With DFT-r2SCAN, we obtain for $\mathrm{V_{Se}}$[0] in spinel CdSc$_2$Se$_4$ (Se-rich) an energy of formation of 2.87 eV.

With DFT-r2SCAN, we obtain for a HfCoGa(11$\bar{2}$1) slab (P$\bar{6}$2m) a surface energy of 2.01 J m-2.

With OFR2, we obtain for ErZn$_{12}$ (I4/mmm) a theoretical density of 8.31 g/cm³ and a DOS at the Fermi level of 0.18 per eV per atom.

With DFT-r2SCAN, we obtain for tysonite LaF$_3$ (P$\bar{3}$c1) (no spin) a theoretical density of 5.94 g/cm³ and a cohesive energy of the solid of 6.15 eV atom⁻¹. Measurements on LaF3 (P-3c1) find a cohesive energy of 6.13 eV per atom (heats of formation). Measurements on LaF3 (hexagonal, P-3c1) find a density of 5.9 g/cm³ (298 K).

With r²SCAN+rVV10, we obtain for a (101)-oriented surface of tetra-auricupride (CuAu) a work function φ of 5.05 eV.

Calculations on the (210) surface of La3GaC (Pm-3m) with DFT-r2SCAN yield a work function φ of 2.50 eV.

Calculations on interstitial P in MgCdO2 (R-3m) with DFT-r2SCAN yield an E$_b$ of one added P atom of -5.34 eV, a relaxation volume of one P interstitial of 29.3 Å^3 and a change in total magnetization of the cell upon insertion of one P atom of 1 μB.

With DFT-r2SCAN, we obtain for PbZrO4 (P2/c) a Wulff-averaged surface energy of 1.134 J m-2, a proportion of the equilibrium particle surface occupied by the dominant facet type of 24 %, an equilibrium morphology flatness of 1.09, an elongation of the Wulff shape of 1.18, an ECS sphericity of 0.93 and a formation energy of a 5 nm nanoparticle of -2.198 eV atom⁻¹.